Task: estimate the SevenNet-l3i5 (machine-learned potential) result for RhAl3 (P63/mmc).
Answer: modulus of rigidity (Hill average) 18.62 GPa, VRH Young's modulus 53.35 GPa, second-order elastic constant C$_{11}$ 182.4 GPa, second-order elastic constant C$_{12}$ 155.8 GPa, second-order elastic constant C$_{13}$ 81.72 GPa and second-order elastic constant C$_{33}$ 198.0 GPa

Task: estimate the PET-OMat-S (machine-learned potential) result for PdPt$_{3}$Ge$_{4}$ (Pm, monoclinic).
Answer: modulus of rigidity (Hill average) 45.54 GPa, VRH Young's modulus 123.0 GPa, Voigt-Reuss-Hill Poisson ratio ν$_{VRH}$ 0.351, longitudinal wave velocity of the polycrystalline aggregate 4.041 km s⁻¹, transverse sound velocity v$_{t}$ of the polycrystalline aggregate 1.937 km s⁻¹ and elastic Debye temperature θ$_{D}$ 253.2 K